crystal  space group  case  functional  remark  net magnetization [μB per atom]
CoAlRuCu  I4/mmm, no. 139  -  DFT-PBEsol  -  0.39
Rh2AgCu3  P4/mmm, no. 123  same cell size and shape as Rh2AgZn3  AM05  -  0.22
LaCo2Ga2B  P4/mmm  -  r2SCAN+SOC  -  0.29
AgCuFe2O4  P-6m2, no. 187  -  DFT-HSE06  doubtful: the run may have ended in a false, metastable or unconverged electronic or spin state  0.25
Ca2CoPt3  R-3m, no. 166  -  DFT-PBEsol  not the ground state  0.24
CsCl-type MnPd  -  +2.4% biaxial strain parallel to (001), zero out-of-plane strain  DFT-PBEsol  not the ground state  2.21
BeHgMnTe3  Imm2, no. 44  -  revPBE0  not the ground state  0.83
Hf2TiMnAl3  P6mm, no. 183  -  WC  doubtful  0.20